{"formula": "4H-carborundum", "sg": "P6_3mc", "case": "defect pair of hydrogen in an interstitial position and interstitial carbon, 4H polytype, charge 0, spin 1/2, about Cs symmetry, nucleus: C with 4 Si at 1.88 to 1.91 Å, 3.01 Å from the atom with the most spin, mean of 2 alike", "xc": "r2SCAN on HSE06 geometries", "remark": "in a test radical the isotropic part was over 25% off the all-electron value", "isotropic ¹³C hyperfine coupling constant [MHz]": 19.5, "anisotropic ¹³C HFC A_aniso (A∥ = A_iso + 2A_aniso) [MHz]": 1.86}